Simulation summary

the tantalum chromium germanide Ta₂Cr₃Ge (space group P6₃/mmc, #194) was studied in DFT (r2SCAN), where its real permittivity ε′ at 633 nm equals 2.7 and its ε2 at 633 nm equals 33.
Pd₈Zn₂In intermetallic (space group C2/m, #12) was studied in DFT (r2SCAN), where its shortest Pd–Zn bond length equals 2.59 Å and its shortest Pd–In bond length equals 2.69 Å.